Simulation summary

BiCuOSe [P4/nmm], (102) surface by r²SCAN+rVV10 => E_vac − E_VBM 4.09 eV
α-ThSi2-type LaGe2 by r²SCAN => volumetric mass density 6.52 g/cm³, energy relative to competing phases 16 meV per atom, cohesive energy of the solid 4.64 eV atom⁻¹, D(EF) 0.39 per eV per atom; vs experimental value: density 7.059 g/cm³ (α-ThSi2 type, pycnometric)
Rb3HgI5 [I4/mcm] by HSEsol => volume 43.5 Å³ per atom
SrZrSe3 [Pnma], (101) surface by r²SCAN+rVV10 => E_vac − E_VBM 5.57 eV
CaMg14FeO16 [Pmmm] by r²SCAN+U+rVV10 => formation enthalpy -2.93 eV atom⁻¹
chalcopyrite CuAlSe2 by r²SCAN+rVV10 => formation enthalpy -0.74 eV atom⁻¹
Mn6GeSi [C2/m] by r²SCAN => formation enthalpy -0.18 eV atom⁻¹
W5CdB18 [P3m1] by r²SCAN => formation enthalpy -0.06 eV atom⁻¹